1. ZnSnO2 (space group P4mm): DFT-r2SCAN (remark: doubtful: it includes the strain energy of another functional's geometry) formation energy per atom -1.24 eV atom⁻¹